Computed values

Compound & Symmetry & System & Functional & Remark & Result \\
\hline
Zn$_3$Mg$_3$Se$_5$Te & C2/m & - & PBEsol & - & mean atomic volume 20.1 Å3/atom \\
Sr$_4$PBiSe & I4mm & - & PBEsol & without LO-TO splitting & ω$_{max}$(Γ) 272 cm-1 \\
PbGe$_5$ & P2$_1$/m & - & TM & doubtful: it includes the strain energy of another functional's geometry & heat of formation 0.17 eV per atom \\
Ni$_4$Ag & I4/m & - & PBEsol & - & heat of formation 0.18 eV per atom \\
ZnIn$_2$SnP$_4$ & Pmm2 & - & PET-OMat-S (machine-learned potential) & - & mean atomic volume 24.9 Å3/atom \\
AgInSeTe & R3m & +2.4% biaxial strain in the (0001) plane & HSE06 & doubtful & mean magnitude of the group velocity on the Fermi surface 3.959 10⁵ m/s \\
Zr$_4$MoN$_4$ & I4/m & (001) biaxial strain, ε = -0.75% & revTPSS & - & electronic density of states near the Fermi level (within about 0.2 eV) 0.217 states/eV per atom \\
C15 YNi$_2$ & - & - & SevenNet-l3i5 (machine-learned potential) & - & lowest ω$_{opt}$(Γ) (< 0 if imaginary) 113.1 cm-1 \\